Computed values

Compound  Symmetry  Theory  Result
CrSnSe2  R-3m  r2SCAN  shortest Cr–Se bond length 2.50 angstrom; shortest Sn–Se bond length 2.91 angstrom
Hf4RhN2  Cmcm  r2SCAN  shortest Hf–N bond length 2.23 angstrom; shortest Hf–Rh bond length 2.60 angstrom
Mg2RhHg2  I4/mmm  r2SCAN  shortest Mg–Rh bond length 2.68 angstrom; shortest Mg–Hg bond length 3.02 angstrom
KMgUBr6  P-31c  r2SCAN+U  shortest Mg–Br bond length 2.70 angstrom; shortest U–Br bond length 2.93 angstrom; shortest K–Br bond length 3.30 angstrom
NiIrSb  P4/nmm  r2SCAN  shortest Ni–Sb bond length 2.52 angstrom; shortest Ir–Sb bond length 2.55 angstrom
Hf6PdAs2  P-62m  r2SCAN  shortest Hf–Pd bond length 2.64 angstrom; shortest Hf–As bond length 2.82 angstrom
TiMn3  C2/m  r2SCAN  shortest Mn–Mn distance 2.38 angstrom; shortest Ti–Mn bond length 2.76 angstrom
RbYNiS3  P21/m  r2SCAN+rVV10  shortest Ni–S bond length 2.24 angstrom; shortest Y–S bond length 2.69 angstrom; shortest Rb–S bond length 3.30 angstrom
AuAsSe  P21/c  r2SCAN+rVV10  shortest As–Se bond length 2.41 angstrom; shortest Au–As bond length 2.47 angstrom
C8H16N2O2  P21/c  r2SCAN+rVV10  shortest H–N bond length 1.02 angstrom; shortest C–H bond length 1.09 angstrom; shortest C–O bond length 1.24 angstrom
KTl3In2I6  C2/m  r2SCAN+rVV10  shortest In–I bond length 3.45 angstrom; shortest K–I bond length 3.46 angstrom; shortest Tl–I bond length 3.48 angstrom
PdAl3  P21/m  r2SCAN  shortest Pd–Al bond length 2.59 angstrom
Tl3Tm2BiSe6  C2/m  r2SCAN+rVV10  shortest Tm–Se bond length 2.83 angstrom; shortest Bi–Se bond length 2.93 angstrom; shortest Tl–Se bond length 3.22 angstrom
La8CoRhPd2  P2/m  r2SCAN  shortest La–Co bond length 2.77 angstrom; shortest La–Pd bond length 2.88 angstrom; shortest La–Rh bond length 2.88 angstrom
Hf3RhN  Cmcm  r2SCAN  shortest Hf–N bond length 2.26 angstrom; shortest Hf–Rh bond length 2.72 angstrom
Hf4Ir3Cu  I4/mmm  r2SCAN  shortest Hf–Ir bond length 2.71 angstrom; shortest Hf–Cu bond length 2.82 angstrom
V2Mn3Al  Cmmm  r2SCAN  shortest V–Mn bond length 2.57 angstrom; shortest Mn–Al bond length 2.61 angstrom
Fe2Rh4ZnGa  P4/mmm  r2SCAN  shortest Fe–Rh bond length 2.58 angstrom; shortest Rh–Ga bond length 2.58 angstrom; shortest Rh–Zn bond length 2.59 angstrom
Rb2Cd3SnP4  Cm  r2SCAN+rVV10  shortest Cd–P bond length 2.50 angstrom; shortest Sn–P bond length 2.53 angstrom; shortest Rb–P bond length 3.35 angstrom
Cs3NaCa2F9  P-3m1  r2SCAN  shortest Ca–F bond length 2.24 angstrom; shortest Na–F bond length 2.30 angstrom; shortest Cs–F bond length 3.15 angstrom
La2Zn2Ga  Cmmm  r2SCAN  shortest Zn–Zn distance 2.62 angstrom; shortest Zn–Ga bond length 2.75 angstrom; shortest La–La distance 3.14 angstrom
Ba2HfSe3S  Immm  r2SCAN+rVV10  shortest Hf–S bond length 2.47 angstrom; shortest Hf–Se bond length 2.57 angstrom; shortest Ba–Se bond length 3.20 angstrom
C12H21NO  P21  r2SCAN+rVV10  shortest H–O bond length 1.00 angstrom; shortest C–H bond length 1.09 angstrom; shortest C–C distance 1.34 angstrom; shortest C–O bond length 1.42 angstrom; shortest C–N bond length 1.48 angstrom
La3NiGe3  C2/m  r2SCAN  shortest Ni–Ge bond length 2.47 angstrom; shortest Ge–Ge distance 2.66 angstrom; shortest La–Ge bond length 3.06 angstrom
C10H10N4O2S2  P-1  r2SCAN+rVV10  shortest H–O bond length 0.99 angstrom; shortest C–H bond length 1.08 angstrom; shortest C–O bond length 1.21 angstrom; shortest N–N distance 1.28 angstrom; shortest C–N bond length 1.33 angstrom; shortest C–C distance 1.38 angstrom
YMn4Ge6  I-42m  r2SCAN  shortest Mn–Ge bond length 2.34 angstrom; shortest Y–Mn bond length 3.20 angstrom
SrNpO3  Imma  r2SCAN  shortest Np–O bond length 2.23 angstrom; shortest Sr–O bond length 2.49 angstrom
Y6IrGe2  P-62m  r2SCAN  shortest Y–Ir bond length 2.92 angstrom; shortest Y–Ge bond length 2.99 angstrom
Co5Ga2As  Pbam  r2SCAN  shortest Co–As bond length 2.31 angstrom; shortest Co–Ga bond length 2.40 angstrom
Ta2NbTe6  C2/m  r2SCAN+rVV10  shortest Ta–Te bond length 2.67 angstrom; shortest Nb–Te bond length 2.85 angstrom
LaRh2Bi  R-3m  r2SCAN  shortest Rh–Bi bond length 2.76 angstrom; shortest La–Rh bond length 2.91 angstrom
K4ZnP2  R-3m  r2SCAN+rVV10  shortest Zn–P bond length 2.19 angstrom; shortest K–P bond length 3.22 angstrom